Simulation summary

Q: What does HSE06+D3(BJ) give for triclinic CuAgN2C2O2 in No. 2 (remark: doubtful: it includes the strain energy of another functional's geometry)?
A: The excess enthalpy over a mechanical mixture of Cmcm AgNCO and Cmcm CuNCO is -7.246 meV/atom.